First-principles data

[r2SCAN+rVV10] P63/mmc C(0001) on Fdd2 PdF4(110) (remark: this method failed a lab check: work of separation): work of separation = 0.558 J/m²
[HSE06 with r2SCAN's spin-orbit shift] 1L-BN/1L-PbI₂: theoretical lower sheet's gap = 2.54 eV, theoretical upper sheet's gap = 5.65 eV
[r2SCAN+rVV10] SrF₂(111)/Ge(111) stack: work of separation = 0.361 J/m², shortest distance across = 3.35 Å, interface dipole = -0.0656 eV
[r2SCAN+rVV10] Bi₂GeTe₄(0001)/NaMgAs(001) stack: work of separation = 0.320 J/m², shortest distance across = 3.09 Å, interface dipole = 1.14 eV
[r2SCAN+rVV10] Pca21 CoAsS(100) on P63/mmc WSe2(0001), fit 2: work of separation = 0.367 J/m², shortest distance across = 3.33 Å, interface dipole = 0.137 eV
[r2SCAN+rVV10] 1L-HfS₂/1L-ZrNI: binding energy = 14.5 meV/Å², spacing = 3.58 Å, interface dipole = 0.0833 eV
[r2SCAN+rVV10] P63/mmc Ti2InN(0001) on P21/c LaTaO4(001): shortest distance across = 1.94 Å, interface dipole = 2.02 eV
[r2SCAN+rVV10] Y₂C(101̄4)/CaO(100) stack: shortest distance across = 2.34 Å, interface dipole = 2.20 eV
[r2SCAN+rVV10 with HSE06 band edges] BiAlO₃(112̄0) on top of SiGe(110): valence offset (film less substrate) = -3.35 eV, conduction offset (film less substrate) = -0.677 eV
[HSE06+SOC] ZnₓCd₁₋ₓSe (x = 0.6875)/ZnₓCd₁₋ₓSe (x = 0.8125) heterojunction grown on Zn₀.₇₅Cd₀.₂₅Se(001): electron barrier from the first layer into the second = 0.124 eV, hole barrier from the first layer into the second = 0.00907 eV, theoretical first layer's gap = 1.91 eV, theoretical second layer's gap = 2.04 eV
[HSE06 with r2SCAN's spin-orbit shift] 1L-ScOBr/1L-MoTe₂: theoretical lower sheet's gap = 1.37 eV, theoretical upper sheet's gap = 4.83 eV
[r2SCAN] Na contact to Si(110): interface energy = 0.450 J/m²
[r2SCAN+rVV10 with HSE06 band edges] P213 RuSi(100) on P63/mmc Na3P(10-11): valence offset (film less substrate) = 1.21 eV, conduction offset (film less substrate) = 0.746 eV
[r2SCAN+rVV10] Cc Cu2GeS3(010) on P-1 In4Sn3O12(001): work of separation = 1.12 J/m², shortest distance across = 1.77 Å, interface dipole = 0.0602 eV
[r2SCAN+rVV10] I-42d CuBS2(101) on Ia-3 Gd2O3(110): work of separation = 1.59 J/m², shortest distance across = 1.32 Å, interface dipole = 2.34 eV
[r2SCAN+rVV10] V₃B₄(001)/VB(010) stack: work of separation = 8.55 J/m², shortest distance across = 2.31 Å, contact potential = 0.127 eV
[r2SCAN+rVV10] Pm-3m Ca3SnO(100) on Fm-3m CaO(100): work of separation = 0.969 J/m², shortest distance across = 2.29 Å, interface dipole = 0.838 eV
[r2SCAN+rVV10] Zr₂InN(0001)/Ni(111) stack: work of separation = 5.12 J/m², shortest distance across = 2.44 Å, contact potential = -0.437 eV
[r2SCAN+rVV10 with HSE06 band edges] NdGa₂(101̄1) contact to Mg₂Si(111) (remark: this method failed a lab check: a barrier's change between two metals on one substrate; 4f levels left out): electron barrier = -0.0260 eV, hole barrier = 0.564 eV
[r2SCAN+rVV10 with HSE06 band edges] TmAu(110) contact to BaMg₂Sb₂(101̄1) (remark: this method failed a lab check: a barrier's change between two metals on one substrate; 4f levels left out): electron barrier = 0.224 eV, hole barrier = 0.942 eV
[r2SCAN+rVV10] ZrS₂(0001)/MgPSe₃(0001) stack: work of separation = 0.288 J/m², shortest distance across = 3.73 Å, interface dipole = 0.0929 eV
[r2SCAN] Au2 Ca3 La1 (space group Pmc2₁, orthorhombic): energy of formation = -0.62 eV/atom
[r2SCAN+rVV10] Zr₃GeO₈(001)/ferroelectric orthorhombic HfO₂(100) stack: work of separation = 3.42 J/m², shortest distance across = 2.14 Å, interface dipole = -0.196 eV
[r2SCAN+rVV10 with HSE06 band edges] MgCl₂(0001) on top of AgGaTe₂(101): valence offset (film less substrate) = -3.92 eV, conduction offset (film less substrate) = 2.03 eV
[a dielectric-dependent hybrid+SOC] KNbₓSb₁₋ₓO₃ (x = 0.75)/BiScO₃ heterojunction grown on BaTiO₃(001): hole barrier from the first layer into the second = -0.612 eV, theoretical first layer's gap = 3.18 eV, theoretical second layer's gap = 3.52 eV
[r2SCAN] ScAu2In (space group Fm-3m): work of adhesion to Cu(111) by r2SCAN = 2.40 J/m²
[r2SCAN] MnFe2Co3 (space group P4/mmm): strain at the best match to InP(001) that keeps its symmetry = 3.9 %, smallest cell that fits InP(001) within 2% = 140 Å², strain at the best simple match to InP(001) that keeps its symmetry = 3.9 %, strain at the best simple match to InP(001) = 3.9 %
[r2SCAN+rVV10 with HSE06 band edges] t-HfO₂(101) on top of AlInN₂(010) [wurtzite (10-10)], fit 2: valence offset (film less substrate) = -1.53 eV, conduction offset (film less substrate) = 2.26 eV
[r2SCAN+rVV10] Bi₃Se₄(0001)/Rh(110) stack: work of separation = 2.74 J/m², shortest distance across = 2.43 Å, contact potential = 0.169 eV
[r2SCAN+rVV10] Fm-3m Ag(100) on P-4m2 AlInAs2(112) [zincblende (110)], fit 4: shortest distance across = 2.58 Å, interface dipole = -0.279 eV
[r2SCAN+rVV10 with HSE06 band edges] 1L-PtSSe/1L-PtSTe (remark: this method failed a lab check: barrier for holes): hole barrier from the lower sheet into the upper = 0.915 eV
[r2SCAN+rVV10] In(110)/Ti₂GaC(0001) stack, fit 2: work of separation = 3.04 J/m², shortest distance across = 2.82 Å, contact potential = -0.703 eV